Computed values

r²SCAN+D3(BJ) predicts that ordered Al3Te3.5Se0.5 (Pm) (remark: doubtful: it includes the strain energy of another functional's geometry) has an energy of mixing from Al3Se4 and Al3Te4 in the R-3m structure of 16.34 meV/atom.